Simulation summary

We ran GGA-PBE on CsInCl4 (No. 137) (at 8 GPa) and found that its electron effective mass m* is 0.45 m0.
We ran optB88-vdW on CaZnBiF (No. 129) and found that its electron effective mass m* is 0.16 m0.
We ran LDA on LaYAl2O6 (No. 155) (under biaxial strain of -0.5% in the (0001) plane) and found that its electron effective mass m* is 1.28 m0.
We ran TASK on CdSnO2 (No. 99) (at 4.5 GPa) and found that its electron effective mass m* is 0.35 m0.
We ran SCAN on SrIn2P2 (P63/mmc) (+3% uniaxial strain along [0001]) (remark: doubtful) and found that its electron effective mass m* is 0.26 m0.
We ran GGA-PBE on ordered In0.75Ga0.25P (No. 8) (under biaxial strain of +1.5% in the (001) plane) and found that its electron effective mass m* is 0.04 m0.
We ran LDA on zinc aluminate spinel (under biaxial strain of -1.2% in the (001) plane) and found that its electron effective mass m* is 0.36 m0.
When In2PO5 (No. 2) (under biaxial strain of -1% in the (001) plane) is calculated with GGA-PBE, the electron effective mass m* is 0.61 m0.
We ran GGA-PBEsol on GeZrO4 (No. 166) (constrained to the HfZrO4 lattice) and found that its electron effective mass m* is 0.49 m0.
We ran GLLB-SC on alpha-stannous selenide (No. 62) and found that its electron effective mass m* is 0.17 m0.
When HfTi2VO8 (No. 6) is calculated with r2SCAN+D3(BJ)-ATM (remark: doubtful), the electron effective mass m* is 3.09 m0.
When Sn3ZnO4 (No. 99) is calculated with rVV10 (remark: doubtful), the electron effective mass m* is 0.67 m0.